DFT results

r2SCAN predicts that Ge_Si in zircon-type ZrSiO4 (remark: this charge state isn't settled) has a Bader charge of the Ge atom (defect charge -2) of 1.38 e.